First-principles data

crystal	space group	functional	plasma frequency [eV]	Fermi velocity vF (rms) [×10⁵ m/s]	ρλ [×10⁻¹⁶ Ω m²]	ωp,min [eV]	maximum plasma energy ħω_p [eV]	electrical resistivity times electron mean free path (ρ·λ) for transport along the best axis [×10⁻¹⁶ Ω m²]
Ca2Ag4In3	P-3m1	r2SCAN	5.04	7.66	15.7	3.85	5.53	13.2
AuPt3Hf4	Pm, no. 6	r2SCAN	2.95	3.57	21.9	2.27	3.85	13.6
GaCrCo2	P4/mmm, no. 123	r2SCAN	3.62	2.97	12.7	3.59	3.67	12.5
dizirconium silicide	I4/mmm, no. 139	r2SCAN	4.26	5.03	14.1	3.65	4.53	12.7
Zn10ScLa	Pmmm, no. 47	r2SCAN	4.03	5.59	18.1	3.57	4.75	14.0
Ga6Fe6Dy	Immm, no. 71	r2SCAN	3.08	3.66	22.7	2.53	3.87	17.1
MnAg2TlCl6	P1, no. 1	r2SCAN+U+rVV10	0.59	1.56	237	0.53	0.67	194
Ni15Ge4Si	P4/mmm	r2SCAN	1.85	1.75	29.8	1.64	1.94	25.9
GaAg2GeS4	I-4, no. 82	r2SCAN	1.02	1.80	107	0.92	1.07	95.8
PtPdRhRu	P4mm, no. 99	r2SCAN	6.71	5.25	6.01	5.41	7.27	5.01
Y2Cu2Sn	Cmmm	r2SCAN	4.17	4.38	14.2	3.16	5.66	9.00
LaNiSb	I41md	r2SCAN	1.94	2.52	35.7	1.32	2.18	27.9